Calculated properties

Q: What does rev-vdW-DF2//r2SCAN+rVV10 give for GaMe3 adsorbed on GaAs(110), with one OH on each top Ga and one H on each top As (coverage 0.74 per nm², reacted: split into GaC2H7O (with OH from the surface, unbound) and CH3 (on Ga), 1 Ga-C bond opened) (remark: not checked against measurements; the surface is metastable, as it has a lower form; other products may be lower)?
A: The E_ads for reactive adsorption from the gas phase (negative if exothermic) is -1.52 eV.

Task: estimate the DD-r2SCAN result for S on C's site next to interstitial N in 4H-SiC (P63mc) (in its lowest form at each charge) (remark: not checked against measurements).
Answer: lowest eigenvalue of the elastic dipole tensor in charge state +1, with the Fermi level at the VBM (positive for lattice expansion) 9.8 eV, intermediate principal value of the elastic dipole tensor (positive = expansive) for charge state +1, Fermi level at the VBM 23.4 eV and largest elastic dipole eigenvalue at charge +1, Fermi energy at the valence-band maximum (positive if the lattice expands) 51.6 eV

Q: What does r2SCAN give for yttria (Ia-3) (bixbyite-type, [100] tensile loading, all other stress components relaxed) (remark: past the first instability in r2SCAN)?
A: The separation of the yttrium–oxygen neighbours most extended by the load at 24.4% applied tensile strain is 2.907 Å and the separation of the yttrium–oxygen neighbours most extended by the load at 25% applied tensile strain is 2.964 Å.

Q: What does RPBE//rev-vdW-DF2 give for the reaction Ru(cymene)(tmm)* → Ru(CH2C(CH)CH2)(cymene)* + H* on Ru(0001) precovered with 7.5 NH per nm² (1.59 nm² cell, cymene: p-cymene, tmm: trimethylenemethane) (remark: the layer has a lower arrangement that the search missed; any barrier to entering the layer is left out)?
A: The transition-state level on the energy profile, with the gas-phase reactant as zero is 2.03 eV.